Relaxed structures from a DFT study of F at the Σ13 (510)[001] symmetric tilt grain boundary in bcc W

They can include metastable forms and reference structures, such as a clean host or a free molecule. Learned potentials proposed many of the starting structures, and made any amorphous part.

A slab (FW126), relaxed in r2SCAN with the first 18 atoms held:
127
Lattice="4.7535 8.0794 0 -4.7535 8.0794 0 0 0 38.36" pbc="T T F"
W -2.377 4.613 16.933
W 0.791 4.613 16.933
W -0.793 12.692 16.933
W -2.377 7.829 17.267
W 0.791 7.829 17.267
W 3.96 7.829 17.267
W -0.793 2.79 18.548
W -2.377 10.868 18.548
W 0.791 10.869 18.548
W -0.793 6.005 18.559
W 2.375 6.005 18.559
W 0.791 14.084 18.559
W -2.377 7.837 19.839
W 0.791 7.836 19.839
W 3.96 7.837 19.839
W -2.377 4.613 20.189
W 0.791 4.613 20.189
W -0.793 12.692 20.189
F -2.378 8.516 4.918
W -3.878 8.311 6.431
W -0.878 8.311 6.431
W 2.376 8.306 6.5
W 0.758 3.443 7.12
W 2.376 11.44 7.111
W -0.761 11.522 7.12
W 0.772 6.571 7.526
W -0.774 14.65 7.526
W -2.378 6.546 7.602
W -0.779 1.558 8.123
W 0.777 9.637 8.123
W -2.378 9.661 8.159
W -0.786 4.643 8.771
W 2.376 4.652 8.763
W 0.784 12.722 8.771
W 2.376 7.744 9.414
W -3.965 7.753 9.418
W -0.791 7.753 9.417
W 0.788 2.787 10.083
W -0.79 10.866 10.083
W 2.376 10.862 10.084
W -2.378 5.892 10.667
W 0.793 5.889 10.655
W -0.795 13.969 10.655
W -2.378 9.011 11.263
W 0.793 9.006 11.254
W 3.958 9.006 11.254
W -0.795 4.031 11.9
W -2.378 12.114 11.902
W 0.792 12.111 11.9
W -3.963 7.145 12.507
W -0.793 7.145 12.507
W 2.376 7.146 12.508
W 0.791 2.178 13.173
W -0.793 10.257 13.173
W 2.376 10.257 13.173
W -2.378 5.271 13.767
W 0.791 5.27 13.763
W -0.794 13.35 13.763
W -2.378 8.411 14.336
W 0.791 8.411 14.334
W 3.96 8.411 14.334
W -0.793 3.418 15.049
W -2.378 11.497 15.049
W 0.791 11.497 15.049
W -0.793 6.503 15.551
W 2.376 6.502 15.552
W 0.791 14.582 15.552
W 0.791 1.624 16.311
W -0.793 9.703 16.311
W 2.376 9.703 16.311
W 0.791 1.624 20.81
W -0.793 9.704 20.81
W 2.376 9.704 20.812
W -0.793 6.515 21.561
W 2.376 6.515 21.559
W 0.791 14.595 21.561
W -0.793 3.425 22.066
W -2.378 11.503 22.067
W 0.791 11.504 22.066
W -2.378 8.416 22.772
W 0.791 8.418 22.773
W 3.96 8.417 22.772
W -2.378 5.279 23.351
W 0.791 5.278 23.351
W -0.793 13.357 23.351
W 0.792 2.188 23.958
W -0.794 10.267 23.959
W 2.375 10.267 23.962
W -3.963 7.155 24.612
W -0.793 7.154 24.611
W 2.375 7.153 24.605
W -0.793 4.039 25.206
W 2.375 4.038 25.207
W 0.791 12.118 25.205
W -2.378 9.019 25.841
W 0.792 9.019 25.842
W 3.959 9.019 25.841
W -2.378 5.909 26.463
W 0.789 5.904 26.459
W -0.791 13.983 26.459
W 0.787 2.792 27.084
W -0.79 10.873 27.084
W 2.375 10.886 27.089
W -3.962 7.763 27.706
W -0.794 7.764 27.705
W 2.377 7.772 27.688
W -0.8 4.667 28.301
W 2.375 4.652 28.299
W 0.797 12.746 28.298
W -0.812 1.538 28.932
W -2.377 9.615 28.941
W 0.807 9.619 28.933
W -2.379 6.517 29.617
W 0.807 6.54 29.57
W -0.806 14.618 29.576
W 0.759 3.415 30.174
W -0.765 11.5 30.179
W 2.374 11.522 30.25
W -3.976 8.417 30.811
W -0.78 8.411 30.811
W 2.376 8.45 30.84
W 2.351 5.032 31.34
W -0.615 5.404 31.273
W 0.635 13.476 31.267
W -0.785 2.089 31.86
W 0.777 10.164 31.86
W -2.371 10.324 31.855

A slab (W126), relaxed in r2SCAN with the first 18 atoms held:
126
Lattice="4.7535 8.0794 0 -4.7535 8.0794 0 0 0 38.36" pbc="T T F"
W -2.377 4.613 16.933
W 0.791 4.613 16.933
W -0.793 12.692 16.933
W -2.377 7.829 17.267
W 0.791 7.829 17.267
W 3.96 7.829 17.267
W -0.793 2.79 18.548
W -2.377 10.868 18.548
W 0.791 10.869 18.548
W -0.793 6.005 18.559
W 2.375 6.005 18.559
W 0.791 14.084 18.559
W -2.377 7.837 19.839
W 0.791 7.836 19.839
W 3.96 7.837 19.839
W -2.377 4.613 20.189
W 0.791 4.613 20.189
W -0.793 12.692 20.189
W -3.963 8.32 6.5
W -0.793 8.316 6.499
W 2.376 8.316 6.499
W 0.791 3.412 7.111
W -0.799 11.505 7.112
W 2.381 11.505 7.112
W -2.378 6.572 7.539
W 0.791 6.573 7.539
W -0.794 14.652 7.54
W -0.794 1.575 8.14
W -2.377 9.654 8.14
W 0.791 9.656 8.137
W -0.793 4.659 8.766
W 2.375 4.659 8.766
W 0.791 12.738 8.765
W -3.962 7.754 9.424
W -0.793 7.754 9.424
W 2.375 7.754 9.424
W 0.791 2.792 10.077
W -0.793 10.872 10.077
W 2.376 10.872 10.077
W -2.378 5.894 10.658
W 0.791 5.894 10.658
W -0.794 13.973 10.658
W -2.378 9.013 11.259
W 0.791 9.013 11.259
W 3.96 9.013 11.259
W -0.793 4.036 11.901
W 2.376 4.036 11.901
W 0.791 12.116 11.901
W -3.962 7.149 12.51
W -0.793 7.149 12.509
W 2.376 7.149 12.509
W 0.791 2.182 13.172
W -0.793 10.262 13.172
W 2.376 10.262 13.172
W -2.378 5.274 13.764
W 0.791 5.274 13.764
W -0.793 13.353 13.764
W -2.378 8.414 14.335
W 0.791 8.414 14.335
W 3.96 8.414 14.335
W -0.793 3.42 15.049
W -2.378 11.5 15.049
W 0.791 11.5 15.049
W -0.793 6.504 15.552
W 2.376 6.504 15.552
W 0.791 14.584 15.552
W 0.791 1.625 16.311
W -0.793 9.704 16.31
W 2.376 9.704 16.31
W 0.791 1.625 20.81
W -0.793 9.704 20.809
W 2.376 9.705 20.811
W -0.793 6.516 21.562
W 2.376 6.516 21.559
W 0.791 14.595 21.56
W -0.793 3.426 22.065
W -2.377 11.505 22.067
W 0.792 11.505 22.067
W -2.377 8.418 22.772
W 0.792 8.419 22.772
W 3.961 8.419 22.773
W -2.377 5.28 23.351
W 0.792 5.279 23.351
W -0.793 13.359 23.35
W 0.793 2.189 23.959
W -0.794 10.269 23.958
W 2.376 10.268 23.961
W -3.962 7.157 24.61
W -0.792 7.157 24.613
W 2.376 7.155 24.605
W -0.792 4.041 25.203
W 2.376 4.04 25.207
W 0.791 12.121 25.206
W -2.377 9.021 25.841
W 0.793 9.021 25.84
W 3.96 9.022 25.842
W -2.376 5.912 26.463
W 0.789 5.907 26.46
W -0.792 13.986 26.458
W 0.789 2.798 27.085
W -0.788 10.873 27.083
W 2.378 10.888 27.088
W -3.961 7.769 27.702
W -0.792 7.764 27.709
W 2.371 7.774 27.689
W -0.798 4.669 28.293
W 2.377 4.656 28.299
W 0.798 12.75 28.302
W -0.805 1.545 28.935
W -2.381 9.619 28.939
W 0.812 9.619 28.929
W -2.373 6.522 29.614
W 0.795 6.537 29.589
W -0.813 14.625 29.561
W 0.768 3.434 30.187
W -0.755 11.489 30.169
W 2.382 11.525 30.246
W -3.974 8.409 30.811
W -0.782 8.432 30.813
W 2.373 8.45 30.839
W 2.47 5.049 31.335
W -0.685 5.38 31.257
W 0.596 13.495 31.277
W -0.773 2.083 31.86
W 0.793 10.178 31.86
W -2.402 10.321 31.852
